First-principles data

gas-phase dissociative electron attachment e⁻ + Pd(hfac)2 → Pd(hfac) + hfac⁻, hfac: hexafluoroacetylacetonato
functional: r2SCAN-D4//ωB97X-D3(BJ)
remark: not checked against measurements
0 K thermochemical threshold energy: -0.13 eV

gas-phase dissociative electron attachment e⁻ + SiMe(vinyl) → SiMe + C2H3⁻
functional: r2SCAN-D4//ωB97X-D3(BJ)
remark: not checked against measurements
0 K thermochemical threshold energy: 2.92 eV

process LaI3(g) + e⁻ → LaI2(g) + I⁺(g) + 2e⁻
functional: B2GP-PLYP-D3(BJ)//ωB97X-D3(BJ)
remark: not checked against measurements; includes a large, rough spin-orbit shift
0 K thermochemical threshold energy: 14.12 eV

gas-phase dipolar dissociation e⁻ + Ru(CO)2(NH3) → Ru(CO)(NH3)⁻ + CO⁺ + e⁻
functional: CCSD(T)//ωB97X-D3(BJ)
remark: not checked against measurements; spin-contaminated
0 K thermochemical threshold energy: 15.20 eV

N-loss channel forming CH2C⁻ in DEA to gaseous CH2CN, parent molecule: cyanomethyl radical
functional: B2GP-PLYP-D3(BJ)//ωB97X-D3(BJ)
remark: not checked against measurements
0 K thermochemical threshold energy: 5.95 eV

the gas-phase ion-pair formation e⁻ + BMe2(OMe) → BMe(OMe)⁺ + CH3⁻ + e⁻
functional: CCSD(T)//ωB97X-D3(BJ)
remark: not checked against measurements
0 K thermochemical threshold energy: 10.02 eV

SiH2⁻/SiH2(py) DEA channel (gas phase, intact pyridine as the neutral fragment), py: pyridine
functional: ωB97M-V//ωB97X-D3(BJ)
remark: not checked against measurements
0 K thermochemical threshold energy: 0.26 eV

O-loss channel forming PtF⁻ in DEA to gaseous PtOF
functional: ωB97M-V//ωB97X-D3(BJ)
remark: not checked against measurements; a ground state's spin is unsure
0 K thermochemical threshold energy: 2.04 eV